* Y$_{2}$PdSb$_{2}$ (space group P6$_{3}$mc): HSE06 hybrid DFT calculated E$_{gap}$ 0.00 eV
* HoSeF (space group Pnma): HSE06 hybrid DFT (remark: 4f levels left out) calculated E$_{gap}$ 3.80 eV